formula & symmetry & method & remark & result \\
\hline
γ-Nb$_4$N$_3$ & I4/mmm & r2SCAN-L & - & DOS within ~0.4 eV of E$_F$ 0.403 states/eV per atom \\
CaBiS$_2$Br & C2/m & r2SCAN+D3(BJ)+SOC & doubtful: it includes the strain energy of another functional's geometry & enthalpy of formation -1.47 eV atom⁻¹ \\